Simulation summary

Q: What does TASK on r2SCAN geometries give for cubic SrTiO3 (Pm-3m) doped with Cl on 2.08% of the O sites (1.0×10²¹ cm⁻³) (neutral dopants arranged periodically, fixed undoped r2SCAN cell, without spin-orbit interaction) (remark: the same calculation in HSE06 missed its lab check; forms that distort the whole host were lower)?
A: The calculated Δ(E_C − E_V) of the pristine host with the same density n of jellium-compensated electrons is 0.101 eV, the optical mass m_opt with the donors replaced by host atoms and jellium at the same free-electron count is 0.763 mₑ and the unscreened plasma energy E_p of the undoped host with an equal conduction-electron density on a uniform positive background is 1.38 eV.